First-principles data

C on N's site near the interface of Al2O3 on GaN(0001), 1.5 Å into the GaN from interface 1, the Ga face, (0001), of GaN against Al2O3
functional: HISS
remark: one site in one model; shallow levels aren't counted; includes a wider rearrangement of the stack; its depth differs with its charge
q(E_F = E_VBM), GaN: 4 e
thermodynamically stable charge state at E_F = E_CBM in GaN: -1 e